Computed values

According to r2SCAN, FePbTeO6 (P312) (remark: doubtful) has an average DOS within approximately ±0.4 eV of the Fermi level of 0.263 states/eV per atom and an electron spin polarization in an energy window around EF of 70.64 %.